First-principles data

Calculations on a surface Si atom (bonded to 4 Ni and Si, and to Ti of the adsorbate; 0.2 Å above the adsorbate-free surface's top heavy atom) beside intact adsorbed TiCl4 on clean NiSi(010) (Pnma setting, b the shortest axis) (coverage 0.89 per nm²) with r2SCAN+rVV10 (remark: the thin slab distorts; the surface is metastable, as it has a lower form; may be in another magnetic state; at best metastable, as a reacted form is lower) yield a minimum Si–Ni bond length of 2.28 Å, a longest Si–Ni bond length of 2.49 Å, a bond length d(Si-Si) of 2.48 Å and a Si–Ti(ads) bond length of 2.58 Å.